| compound | space group | method | contrast for dense lines and spaces on the mask [%] | mask ΔBF between two pitches [nm] |
|---|---|---|---|---|
| Y5In3 | P63/mcm | Meep, on r2SCAN | 92.6 | 11.7 |
| La2ZnIrO6 | P21/c | Meep, on r2SCAN with the gap of HSE06 | 99.7 | 15.2 |
| RhGa5 | I4/mcm | Meep, on r2SCAN | 91.8 | 13.9 |